Simulation summary

1. 4H-carborundum, Si on the C site adjacent to a Sc atom occupying a Si lattice site (Si$_{C}$–Sc$_{Si}$), lowest-energy structure taken separately for each charge: HSE06 (remark: its two charges lie on unlike sites or axes; not checked against measurements) ε(+3/+1) − E$_{VBM}$ at -2% biaxial (001) strain 1.124 eV, ε(+3/+1) − E$_{VBM}$ for the lowest-energy orientation under [100] uniaxial stress at -1% strain 0.932 eV